A Sc atom occupying a Mg lattice site in MgZn₇Se₈ in F4̄3m, no. 216 (atomically ordered alloy) was studied in HSE06, where its Sc–Se nearest-neighbour bond length for charge +1 equals 2.56 Å and its magnitude of the Sc displacement from its lattice site for defect charge +1 equals 0.03 Å.